| Formula | Space group | Functional | Remark | CBM effective mass [m_0] |
|---|---|---|---|---|
| Si5Ge7 | No. 8 | r²SCAN | doubtful | 0.29 |